Calculated properties

| Compound | Symmetry | Theory | Remark | Energy relative to the composition-weighted average of AuIn2 and NiIn2 in their Fm-3m forms [meV/atom] |
|---|---|---|---|---|
| Au1 In4 Ni1 | P4/mmm | rSCAN | doubtful: it includes the strain energy of another functional's geometry | 1.755 |